We ran perturbation theory (r2SCAN) on Y2TeS2 (Immm) and found that its high-frequency dielectric constant used as input to AMSET is 6.2.
We ran r²SCAN on Cu2ZnSiSeS3 (P1) and found that its net magnetization is 0.00 μ_B/atom.